Simulation summary

DFT-HSE06 run on ordered Hf0.5Zr0.5O2 in Pc, point defect S_O, polar orthorhombic phase, Hf and Zr in alternate (001) planes, charge +3, spin 1/2, on the O site with 2 Hf and 1 Zr at a mean 2.11 Å, about C1 symmetry, nucleus: O with 2 Hf at 2.01 to 2.14 Å and 2 Zr at 2.23 to 2.33 Å, 4.15 Å from the atom with the most spin (remark: this charge is never the stable one) finished: PAW-sphere p spin population of the atom = 0.014 electrons
ωB97X-D3(BJ) run on gas-phase reaction Cu(iPr-amd) + Cl → Cu(CH3CH(CH3)NC(CH2)NCH(CH3)CH3) + HCl, iPr-amd: N,N'-diisopropylacetamidinate finished: entropy change from separated reactants to the transition state on the doublet potential energy surface at 298 K and 1 bar = -107.6 J/(mol K), zero-point vibrational energy contribution to the enthalpy of activation from separated reactants along the doublet path = -19.6 kJ mol⁻¹
r²SCAN-D4/SMD//B3LYP-D4 with no outer waters run on Mo(OH)4(H2O)2 + H4SiO4 = Mo(H3SiO4)(OH)3(H2O) + 2 H2O (aqueous), ligand, in any protonation state: silicate (remark: not checked against measurements, and ωB97M-V/SMD's mean absolute error on binding constants is 9.3 log units) finished: base-10 logarithm of the equilibrium constant at 25 °C = 3.5
DFT-HSE06 run on anatase TiO2 in I41/amd, Al on Ti's site next to Y on Ti's site, charge -1, spin 1/2, about Cs symmetry, nucleus: Y with 6 O at 2.12 to 2.34 Å, part of the defect, 2.34 Å from the atom with the most spin (remark: this charge is never the stable one) finished: net spin within the atom's Voronoi cell = -0.001 electrons, site-projected net spin of s character (PAW sphere) = -0.001 electrons, PAW-sphere p spin population of the atom = -0.002 electrons, integrated d spin density inside the atomic PAW sphere = -0.003 electrons
ωB97M-V//ωB97X-D3(BJ) run on the gas-phase ligand exchange Hf(N(CH3)2)4 + Al(CH3)3 → Hf(N(CH3)2)3(CH3) + Al(N(CH3)2)(CH3)2 (remark: not checked against measurements) finished: 298 K reaction enthalpy = 2.7 kJ mol⁻¹, reaction Gibbs free energy (T = 100 °C, p = 1 bar) = 4.5 kJ mol⁻¹, reaction Gibbs free energy (T = 200 °C, p = 1 bar) = 3.8 kJ mol⁻¹, reaction Gibbs free energy (T = 300 °C, p = 1 bar) = 3.0 kJ mol⁻¹, reaction Gibbs free energy (T = 400 °C, p = 1 bar) = 2.0 kJ mol⁻¹
rev-vdW-DF2 run on Zr(CH3C(CH2)CH3)Br3* → ZrBr3* + CH3C(CH2)CH3* on the Al-terminated D0_23-ZrAl3(110) surface (remark: this method missed its lab check; close to its periodic image, so may depend on the cell's size) finished: forward barrier Ea,fwd, referenced to the adsorbed reactant = 1.12 eV
DFT-HSE06 run on hafnium(IV) silicate in I41/amd, point defect Sn_Hf, charge +1, spin 1/2, about C1 symmetry, nucleus: O with 1 Si at 1.66 Å and 1 Hf at 2.12 Å, with the most spin finished: oxygen-17 hyperfine interaction tensor eigenvalue closest to zero = 36.4 MHz, oxygen-17 hyperfine interaction tensor eigenvalue with the middle absolute value = 37.4 MHz, largest-magnitude principal value of the ¹⁷O hyperfine tensor = -245 MHz, core-polarisation term of the isotropic ¹⁷O HFCC = 79.2 MHz
HSE06 on r²SCAN geometries run on a-In–Ga–Zn–O with cation ratio In:Ga:Zn = 10:1:1, In atom (bonded to 6 O at 2.07 to 2.48 Å), non-defective cell, melt-quench realization 7 (remark: such values missed their lab check, which had only other elements; a learned potential made the glass) finished: ¹¹⁵In C_Q = -330 MHz
DFT-r2SCAN run on amorphous In-Zn oxide (In:Zn = 1:2), O atom (bonded to 2 In and 2 Zn; 2.74 Å from the defect) at an O vacancy holding two H (charge 0; as two H on metals; the missing O was bonded to 2 In and 1 Zn; nearest metals Zn at 1.8 Å, In at 1.9 Å, In at 2.4 Å, In at 3.1 Å and Zn at 3.6 Å) (remark: not checked against measurements; a learned potential made the glass; with the core hole its sign may differ) finished: initial-state chemical shift of the O 1s binding energy from its mean in the defect-free film = 0.25 eV, initial-state ΔBE(O 1s) vs. the same atom without the defect = 0.08 eV
optB88-vdW//rev-vdW-DF2 run on iodine transfer from adsorbed SiI2 to the Si-terminated HfSi(210) surface (b < c < a setting) to form adsorbed SiI (remark: the same calculation in rev-vdW-DF2 missed its lab check) finished: forward barrier Ea,fwd, referenced to the adsorbed reactant = 0.13 eV, transition-state energy referenced to the vapor-phase reactant = -3.05 eV
DFT-r2SCAN run on monoclinic zirconium(IV) oxide in P21/c, (Ti_Zr + Hf_Zr) complex, net charge 0 e (remark: such values missed their lab check) finished: initial-state O 1s core-level shift ΔEB with respect to the perfect crystal for the atom at 3.0 Å from the defect centre = -0.04 eV, initial-state O 1s core-level shift ΔEB with respect to the perfect crystal for the atom at 3.2 Å from the defect centre = -0.15 eV, initial-state O 1s core-level shift ΔEB with respect to the perfect crystal for the atom at 3.5 Å from the defect centre = -0.04 eV, initial-state O 1s core-level shift ΔEB with respect to the perfect crystal for the atom at 3.6 Å from the defect centre = 0.21 eV, initial-state O 1s core-level shift ΔEB with respect to the perfect crystal for the atom at 3.7 Å from the defect centre = -0.11 eV, initial-state O 1s core-level shift ΔEB with respect to the perfect crystal for the atom at 6.0 Å from the defect centre = 0.09 eV
HISS run on N_Si + H near the Si4O5N2/Si(001) interface, 2.1 Å deep in Si, measured from interface 1 (remark: one site in one model; one charge is only metastable; the passivant doesn't stay bonded at the defect; the defect moves or rebonds away from this site; includes a wider rearrangement of the stack; its rebonding leaves an atom further out short of a bond; its depth differs with its charge; the same calculation in HSE06 missed its lab check) finished: Fermi energy relative to the Si VBM at which charge states 0 and -1 are equally stable = 2.99 eV
ωB97M-V//r²SCAN+rVV10 run on clean MgO(100) surface, reaction MgCl2(NMe3)* + NMe3(g) → MgCl2(NMe3)2* at a top Mg atom (originally bonded to 5 O), simulation cell with a 1.41 nm² cross-section parallel to the surface (remark: not checked against measurements; a state may be metastable) finished: ΔE of ligand uptake = -0.47 eV
HSE06 on r²SCAN geometries run on hafnium(IV) carbide in Fm-3m, Al_i diffusion (remark: not checked against measurements; a hybrid on so coarse a k-mesh is unreliable in a metal) finished: barrier to long-range 3D migration = 2.40 eV
DFT-HSE06 run on Pca2₁ ZrO2 with Y on 6.25% and Mo on 3.12% of the cation sites, zero external stress, random alloy modelled by one Zr29Y2MoO64 SQS (remark: not checked against measurements) finished: mean electronic dielectric constant = 4.67
PBEsol on HSE06 geometries run on 4H-carborundum in P63mc, point defect Ta_Si, 4H polytype, charge -1, spin 1, on the quasi-cubic site of Si, about C3v symmetry, nucleus: Si with 4 C at 1.83 to 1.90 Å, 3.14 Å from the atom with the most spin, mean of 6 alike finished: net spin within the atom's Voronoi cell = 0.023 electrons
r²SCAN+rVV10 run on zinc blende AlN with Sr on 8.33% of the cation sites and Sn on 8.33% of the cation sites, stress-free, one quasi-random Al40Sr4Sn4N48 cell finished: effective coordination number of N = 3.7, average bond length lav of N = 1.917 angstrom
r²SCAN ΔSCF run on monoclinic hafnium(IV) oxide in P21/c, (V_O + Zr_Hf) complex, charge -2, on the O site with 4 Hf at 2.14 to 2.25 Å, atom: Hf with 6 O at 2.11 to 2.24 Å, 2.0 Å from the defect (remark: such values missed their lab check, which had only other elements; the ground state's spin is unsure; the frozen core may make Hf's shifts 10 to 20% too large) finished: Hf 4f initial-state CLS vs. defect-free bulk = -1.00 eV
PBEsol on r²SCAN geometries run on IrSi in Pnma, Hf on Si's site, rich limits set by the pure elements or spontaneous vacancies, ignoring other compounds (remark: not checked against measurements) finished: defect formation energy of dissolved Hf, Ir-rich chemical potentials, bulk Hf reference = -0.57 eV, defect formation energy of dissolved Hf, Si-rich chemical potentials, bulk Hf reference = 0.89 eV
rev-vdW-DF2 run on SWSe/SeWS bilayer of Janus WSSe in the AbA BcB configuration, under +4% biaxial strain, stacking listed bottom to top, anions in uppercase (remark: not checked against measurements; sensitive to the choice of valence shells) finished: perpendicular distance between facing atomic planes of neighbouring layers = 3.171 angstrom
binary-encounter-Bethe (BEB) theory on G0W0 levels//ωB97X-D3(BJ) run on gaseous VH, name: vanadium monohydride (remark: not checked against measurements) finished: Maxwellian-averaged ionization rate coefficient at an electron temperature of 2 eV = 8.2e-16 m³/s, Maxwellian-averaged ionization rate coefficient at an electron temperature of 3 eV = 4.1e-15 m³/s, Maxwellian-averaged ionization rate coefficient at an electron temperature of 5 eV = 1.7e-14 m³/s, Maxwellian-averaged ionization rate coefficient at an electron temperature of 10 eV = 6e-14 m³/s
r²SCAN+rVV10 run on zb-AlN:Ga,La with Ga on 8.33% and La on 8.33% of cation sites, zero external stress, random alloy modelled by one Al40Ga4La4N48 SQS (remark: the same calculation in HSE06 missed its lab check) finished: calculated E_gap (counting any defect levels) = 3.07 eV
rev-vdW-DF2 run on MoF5 on Si-terminated tetragonal MoSi2(112) with 6.5 CH3 nm⁻² preadsorbed, 1.24 nm² of surface per periodic cell (remark: the surface itself rearranges; the layer rearranges into a higher form than its reference, and a lower one may exist; the layer has a lower arrangement that the search missed; may include a further rebuilding of the surface) finished: shortest Mo-Mo bond length at the adsorbate/surface interface = 2.77 angstrom, d_min(Mo–Si), adsorbate Mo to surface Si = 2.89 angstrom, d_min(F–Si), adsorbate F to surface Si = 1.77 angstrom, longest Mo-F bond length in the adsorbate = 2.26 angstrom
DFT-PBEsol run on GaN:Mg,Sn (25 and 25 cat%, respectively), layered hexagonal structure with the layers fixed flat, zero external stress, random alloy modelled by one Ga24Mg12Sn12N48 SQS (remark: not checked against measurements) finished: energy relative to the wurtzite phase = 268.9 meV per formula unit